DFT results

At the r2SCAN+rVV10 level, C24H31BN9Tl [R3m, No. 160] shows a mean net atomic charge of Tl from Bader analysis of 0.77 e, a mean net atomic charge of B from Bader analysis of 2.20 e, a mean net atomic charge of C from Bader analysis of 0.26 e, a mean net atomic charge of N from Bader analysis of -1.05 e and a mean net atomic charge of H from Bader analysis of 0.01 e. At the r²SCAN level, ordered ScMg0.2Zn0.8 [P4/mmm, No. 123] shows a mean net atomic charge of Sc from Bader analysis of 1.36 e, a mean net atomic charge of Mg from Bader analysis of -0.34 e and a mean net atomic charge of Zn from Bader analysis of -1.61 e. At the r2SCAN+U level, Sr3CoNb2O9 [C2/m] shows a mean net atomic charge of Sr from Bader analysis of 1.65 e, a mean net atomic charge of Co from Bader analysis of 1.45 e, a mean net atomic charge of Nb from Bader analysis of 2.82 e and a mean net atomic charge of O from Bader analysis of -1.34 e. At the r2SCAN+rVV10 level, Ba3 P1 Sb1 [Cmmm, No. 65] shows a mean net atomic charge of Ba from Bader analysis of 1.27 e, a mean net atomic charge of Sb from Bader analysis of -1.87 e and a mean net atomic charge of P from Bader analysis of -1.92 e. At the r²SCAN level, PrCoGe3 [I4mm] shows a mean net atomic charge of Pr from Bader analysis of 1.55 e, a mean net atomic charge of Co from Bader analysis of -0.45 e and a mean net atomic charge of Ge from Bader analysis of -0.37 e. At the r2SCAN+rVV10 level, Br1 Cs4 H2 I1 [P2/m, No. 10] shows a mean net atomic charge of Cs from Bader analysis of 0.79 e, a mean net atomic charge of H from Bader analysis of -0.77 e, a mean net atomic charge of I from Bader analysis of -0.79 e and a mean net atomic charge of Br from Bader analysis of -0.84 e. According to r²SCAN, Ra5HO4 [C2/m] has a mean net atomic charge of Ra from Bader analysis of 1.37 e, a mean net atomic charge of O from Bader analysis of -1.53 e and a mean net atomic charge of H from Bader analysis of -0.77 e. According to r²SCAN, Co2 Ga2 La7 [Cmmm, No. 65] has a mean net atomic charge of La from Bader analysis of 0.89 e, a mean net atomic charge of Co from Bader analysis of -1.72 e and a mean net atomic charge of Ga from Bader analysis of -1.39 e. At the r2SCAN+rVV10 level, As3 Si1 Te4 Y8 [R-3m, No. 166] shows a mean net atomic charge of Y from Bader analysis of 1.73 e, a mean net atomic charge of Si from Bader analysis of -2.21 e, a mean net atomic charge of As from Bader analysis of -1.97 e and a mean net atomic charge of Te from Bader analysis of -1.43 e. According to r²SCAN, Ca2Cu2Zn [C2/c] has a mean net atomic charge of Ca from Bader analysis of 1.31 e, a mean net atomic charge of Cu from Bader analysis of -0.94 e and a mean net atomic charge of Zn from Bader analysis of -0.75 e. According to r2SCAN+U+rVV10, Fe7Sb10O18Br8 [P-1] has a mean net atomic charge of Fe from Bader analysis of 1.41 e, a mean net atomic charge of Sb from Bader analysis of 1.93 e, a mean net atomic charge of O from Bader analysis of -1.32 e and a mean net atomic charge of Br from Bader analysis of -0.68 e. At the r²SCAN level, Al2 Ba1 Ge1 S6 [P1, No. 1] shows a mean net atomic charge of Ba from Bader analysis of 1.60 e, a mean net atomic charge of Al from Bader analysis of 2.34 e, a mean net atomic charge of Ge from Bader analysis of 1.42 e and a mean net atomic charge of S from Bader analysis of -1.28 e. According to r²SCAN, γ-ZrH [P42/mmc] has a mean net atomic charge of Zr from Bader analysis of 0.90 e and a mean net atomic charge of H from Bader analysis of -0.89 e. According to r²SCAN, Ge6 Os7 Tm4 [Im-3m, No. 229] has a mean net atomic charge of Tm from Bader analysis of 1.66 e, a mean net atomic charge of Os from Bader analysis of -0.75 e and a mean net atomic charge of Ge from Bader analysis of -0.23 e. At the r2SCAN+rVV10 level, Ni1 Sb1 Te3 [C2/m, No. 12] shows a mean net atomic charge of Ni from Bader analysis of 0.10 e, a mean net atomic charge of Sb from Bader analysis of 0.34 e and a mean net atomic charge of Te from Bader analysis of -0.15 e. According to r2SCAN+rVV10, Cl4 Er1 Na1 [P2/c, No. 13] has a mean net atomic charge of Na from Bader analysis of 0.89 e, a mean net atomic charge of Er from Bader analysis of 2.13 e and a mean net atomic charge of Cl from Bader analysis of -0.76 e. At the r²SCAN level, Mg1 O10 Pa4 [I4/m, No. 87] shows a mean net atomic charge of Mg from Bader analysis of 1.80 e, a mean net atomic charge of Pa from Bader analysis of 2.85 e and a mean net atomic charge of O from Bader analysis of -1.32 e. At the r²SCAN level, Ni shows a mean net atomic charge of Ni from Bader analysis of 0.00 e. According to r2SCAN+rVV10, Ba1 I6 Sr2 [C2/m, No. 12] has a mean net atomic charge of Ba from Bader analysis of 1.50 e, a mean net atomic charge of Sr from Bader analysis of 1.55 e and a mean net atomic charge of I from Bader analysis of -0.77 e. According to r²SCAN, TaP2 [C2/m] has a mean net atomic charge of Ta from Bader analysis of 1.57 e and a mean net atomic charge of P from Bader analysis of -0.79 e. According to r2SCAN+U, Ce1 Np1 O6 Tl2 [Fm-3m, No. 225] has a mean net atomic charge of Tl from Bader analysis of 0.76 e, a mean net atomic charge of Ce from Bader analysis of 2.42 e, a mean net atomic charge of Np from Bader analysis of 2.84 e and a mean net atomic charge of O from Bader analysis of -1.13 e. According to r²SCAN, Nb1 Ru4 Sn3 [I4/mmm, No. 139] has a mean net atomic charge of Nb from Bader analysis of 1.32 e, a mean net atomic charge of Ru from Bader analysis of -0.75 e and a mean net atomic charge of Sn from Bader analysis of 0.56 e. According to r²SCAN, Al2 Pd5 Zn1 [Pbam, No. 55] has a mean net atomic charge of Pd from Bader analysis of -0.81 e, a mean net atomic charge of Zn from Bader analysis of 0.46 e and a mean net atomic charge of Al from Bader analysis of 1.79 e. According to r2SCAN+rVV10, C14H8CuN8 [Cc, No. 9] has a mean net atomic charge of Cu from Bader analysis of 1.22 e, a mean net atomic charge of C from Bader analysis of 0.65 e, a mean net atomic charge of N from Bader analysis of -1.41 e and a mean net atomic charge of H from Bader analysis of 0.11 e. According to r²SCAN, Ca1 O4 Ru1 Sr1 [I4mm, No. 107] has a mean net atomic charge of Sr from Bader analysis of 1.59 e, a mean net atomic charge of Ca from Bader analysis of 1.60 e, a mean net atomic charge of Ru from Bader analysis of 1.84 e and a mean net atomic charge of O from Bader analysis of -1.26 e. According to r2SCAN+U+rVV10, (NH4)2Cu2P6O18·8H2O [P-1, No. 2] has a mean net atomic charge of N from Bader analysis of -1.18 e, a mean net atomic charge of H from Bader analysis of 0.60 e, a mean net atomic charge of Cu from Bader analysis of 1.38 e, a mean net atomic charge of P from Bader analysis of 3.86 e and a mean net atomic charge of O from Bader analysis of -1.46 e. According to r²SCAN, H9 Na1 Rb1 Re1 [Pnma, No. 62] has a mean net atomic charge of Rb from Bader analysis of 0.84 e, a mean net atomic charge of Na from Bader analysis of 0.88 e, a mean net atomic charge of Re from Bader analysis of 1.22 e and a mean net atomic charge of H from Bader analysis of -0.33 e. According to r2SCAN+rVV10, P1 Sn1 Te3 [Pc, No. 7] has a mean net atomic charge of Sn from Bader analysis of 0.74 e, a mean net atomic charge of P from Bader analysis of -0.18 e and a mean net atomic charge of Te from Bader analysis of -0.19 e. According to r²SCAN, Au1 B1 Ni3 Y1 [P6/mmm, No. 191] has a mean net atomic charge of Y from Bader analysis of 1.76 e, a mean net atomic charge of Ni from Bader analysis of -0.20 e, a mean net atomic charge of Au from Bader analysis of -0.83 e and a mean net atomic charge of B from Bader analysis of -0.32 e. According to r2SCAN+rVV10, C14H12Cl2O2 [P-1, No. 2] has a mean net atomic charge of C from Bader analysis of 0.15 e, a mean net atomic charge of H from Bader analysis of 0.07 e, a mean net atomic charge of O from Bader analysis of -1.17 e and a mean net atomic charge of Cl from Bader analysis of -0.28 e. According to r²SCAN, In1 La2 Sn9 [P4/mmm, No. 123] has a mean net atomic charge of La from Bader analysis of 1.33 e, a mean net atomic charge of In from Bader analysis of 0.23 e and a mean net atomic charge of Sn from Bader analysis of -0.32 e. At the r²SCAN level, NiRuSi [Pnma] shows a mean net atomic charge of Ni from Bader analysis of -0.32 e, a mean net atomic charge of Ru from Bader analysis of -0.33 e and a mean net atomic charge of Si from Bader analysis of 0.65 e.